Simulation summary

a shorted capacitor of polar (Pca21) Hf0.5Zr0.5O2 (001) between Ti-ended TiN(111) electrodes, 8 cation planes thick, ordered alloy, at -1% biaxial strain, rock-salt TiN strained to fit the film, abrupt single-domain model, polarization counted from cubic fluorite; PBEsol with a finer k-mesh on r2SCAN+rVV10 geometries (remark: the same calculation in r2SCAN+rVV10 missed its lab check; includes any change in the interface's bonding); electron barrier change ΔΦn upon polarization switching (away from the electrode minus toward it) -0.05 eV
TaN/o-Hf0.5Zr0.5O2/TaN stack in short circuit ((001)-oriented Pca2_1 film, Ta-terminated (111) electrodes), 8 cation planes thick, ordered alloy, rock-salt TaN strained to fit the film, abrupt single-domain model, polarization counted from cubic fluorite, with 1/2 O added for each outermost cation at its top interface, at the top electrode; LDA on r2SCAN+rVV10 geometries (remark: the same calculation in r2SCAN+rVV10 missed its lab check; an electrode reconstructed; includes any change in the interface's bonding); electron barrier change ΔΦn upon polarization switching (away from the electrode minus toward it) -0.38 eV
(001)-oriented polar orthorhombic Hf0.5Zr0.5O2 (space group Pca2_1) between short-circuited (110)-oriented tungsten electrodes, 8 cation planes thick, ordered alloy, bcc W strained to fit the film, abrupt single-domain model, polarization counted from cubic fluorite, with 1/2 O removed for each outermost cation at its top interface, at the top electrode; PBEsol with a finer k-mesh on r2SCAN+rVV10 geometries (remark: the same calculation in r2SCAN+rVV10 missed its lab check; includes any change in the interface's bonding); electron barrier change ΔΦn upon polarization switching (away from the electrode minus toward it) 0.33 eV